Simulation summary

## tetragonal ordered SrMg₀.₅Zn₀.₅ (P4/mmm), (1 1 0) surface plane, 8.2 Å film
rev-vdW-DF2 results
remark: doubtful: it includes the strain energy of another functional's geometry
surface energy: 0.60 J/m2

## monoclinic ordered Hf₁.₅Zr₀.₅CN (C2/m), (0 1 0) surface plane, 4.9 Å film
PET-OMAD-S (machine-learned potential) results
surface energy: 3.49 J/m2

## rhombohedral Co₂Pd₂Ni₃ intermetallic (R3m), (11-20) surface plane, 3.9 Å film
DFT (PBEsol) results
surface energy: 2.29 J/m2

## cubic HgSnBi₂ intermetallic (Fm-3m), (1 1 0) surface plane, 8.1 Å film
PET-OMAD-S (machine-learned potential) results
surface energy: 0.34 J/m2